{"compound": "monoclinic Sc₁₀TaNb₉O₄₀", "space_group": "C2", "method": "DFT (r2SCAN)", "incompressibility [GPa]": 202}
{"compound": "orthorhombic aluminum antimonate", "space_group": "Cmmm", "method": "r²SCAN, from the elastic constants", "longitudinal sound velocity v_l (polycrystalline average) [km s⁻¹]": 8.38, "polycrystalline transverse sound velocity [km s⁻¹]": 4.83, "Θ_D (elastic) [K]": 720}
{"compound": "monoclinic Ba₂Pd(PO₄)₂", "space_group": "C2/m", "method": "hybrid DFT (HSE06)", "calculated band gap E_g [eV]": 3.6}
{"compound": "monoclinic LiYGe₂Se₄", "space_group": "Cm", "method": "DFT (r2SCAN)", "calculated density [g cm⁻³]": 4.91, "decomposition energy ΔE_d (compound minus competing phases) [meV per atom]": 46, "atomization energy per atom [eV atom⁻¹]": 4.00}
{"compound": "rhombohedral CaNd₃Sc₄Te₈", "space_group": "R3m", "method": "DFT (r2SCAN)", "ΔE_f [eV atom⁻¹]": -1.4}
{"compound": "GaGe8As", "space_group": "R3m", "system": "temperature: 300", "method": "DFT (r2SCAN)", "c-axis phonon thermal conductivity κ_ph at T = 300 K (Boltzmann transport equation, r²SCAN meta-GGA) [W/m-K]": 37.80}
{"compound": "rhombohedral germanium monoselenide", "space_group": "R3̄m", "expt.": "GeSe (Pnma): density = 5.6 g/cm³", "method": "r²SCAN+D4", "calculated density [g cm⁻³]": 5.24, "decomposition energy ΔE_d (compound minus competing phases) [meV per atom]": -8}
{"compound": "trigonal Sn₂GeTe₃", "space_group": "P3m1", "system": "temperature: 300", "method": "Boltzmann equation in PBEsol", "directionally averaged lattice thermal conductivity κ_l at 300 K from the phonon BTE with PBEsol force constants [W/m-K]": 1.84, "lowest directional κ_L at 300 K from the PBEsol phonon Boltzmann transport equation [W/m-K]": 1.74, "PBEsol-BTE phonon thermal conductivity anisotropy factor (maximum/minimum) at T = 300 K": 1.08, "average fractional linewidth Γ/ω at T = 300 K from the phonon BTE with PBEsol force constants [%]": 4.17, "fraction of lattice thermal conductivity due to wave-like tunneling at 300 K from the Boltzmann transport equation with PBEsol [%]": 18.88}
{"compound": "monoclinic LaBiO₄", "space_group": "C2/c", "method": "Boltzmann equation in r²SCAN", "Wigner coherence term as a fraction of the total lattice thermal conductivity at 300 K (r2SCAN, Boltzmann transport) [%]": 7.08, "anisotropy factor κ_lat(max)/κ_lat(min) at T = 300 K from the BTE with the r2SCAN meta-GGA": 1.46, "κ_lat along the lowest-conductivity axis (T = 300 K, r²SCAN) [W/m-K]": 3.70, "mean fractional phonon linewidth at T = 300 K from r²SCAN Boltzmann transport calculations [%]": 2.42, "mean κ_lat at T = 300 K obtained by solving the phonon Boltzmann equation with r2SCAN force constants [W/m-K]": 4.36}
{"compound": "TlBa2Sr2V3O12", "space_group": "I41/acd", "method": "hybrid DFT (HSE06)", "calculated band gap E_g [eV]": 4.1}
{"compound": "trigonal V₂CH₂", "space_group": "P3̄m1", "method": "DFT (PBEsol)", "V/N [Å3/atom]": 7}
{"compound": "tetragonal Y₄ZrIr₂Si", "space_group": "I4/mcm", "method": "DFT (PBEsol)", "incompressibility [GPa]": 87}
{"compound": "triclinic NbSbO₅", "space_group": "P1̄", "method": "hybrid DFT (HSE06)", "calculated band gap E_g [eV]": 4.2}
{"compound": "IrP2", "space_group": "C2/c", "system": "wavelength: 630, thickness: 600, diameter: 10, bias: 0.5, gap: HSE06, bands: semilocal", "method": "HSE06, with r²SCAN's spin-orbit correction", "calculated photodiode E_g [eV]": 1.10}
{"compound": "Y3InC2", "space_group": "Cmcm", "system": "(010) surface", "method": "DFT (r2SCAN)", "specific surface energy [J/m^2]": 1.1}
{"compound": "orthorhombic MgSi₃C₂N₂", "space_group": "Pmn2₁", "method": "a fit to the RPA's screening (on r²SCAN's bands)", "inverse range of the dielectric screening [Å⁻¹]": 1.41}